Within PBEsol, Ag2Sn3 in P-3m1 is found to have a density of electronic states g(E) within roughly 0.2 eV on either side of the Fermi level of 0.428 states/eV per atom, an elastic stiffness coefficient c11 of 69.45 GPa, an elastic stiffness coefficient c12 of 66.15 GPa, an elastic stiffness coefficient c13 of 60.47 GPa, an elastic stiffness coefficient c33 of 72.71 GPa and an elastic stiffness coefficient c44 of 0.72 GPa.
Within PBEsol, AgAu4Sn3 in No. 25 (uniaxially strained by +2% along [001]) is found to have a density of electronic states g(E) within roughly 0.2 eV on either side of the Fermi level of 0.383 states/eV per atom.